We ran r2SCAN ΔSCF on r2SCAN+rVV10 geometries on an F atom (bonded to B; one of 3 alike) of intact adsorbed BF3 on dehydrated a-SiO2 (strained, exposed Si sites, 1.4 free OH nm⁻²) (coverage 0.69 per nm²) (remark: its lab check passed, but had no case like this; one small patch, and a learned potential made the glass; the surface is metastable, as it has a lower form; at best metastable, as a reacted form is lower) and found that its core-level F 1s binding energy (from the vacuum level of the adsorbate-free surface, calibrated to one measured line) is 691.30 eV.